Simulation summary

GaTaO₄ (gallium orthotantalate) [Cmmm], calculated at 300 K
functional: r²SCAN
percentage ratio of third-order to harmonic forces under classical thermal sampling: 13
four-phonon percentage of the total scattering rate of heat-carrying phonons: 9
coherence contribution to lattice thermal conductivity in percent: 3

Cd₂SrCs₂Te₄ [C2/m], calculated at 300 K
functional: r2SCAN+rVV10
percentage ratio of third-order to harmonic forces under classical thermal sampling: 26
four-phonon percentage of the total scattering rate of heat-carrying phonons: 11
coherence contribution to lattice thermal conductivity in percent: 8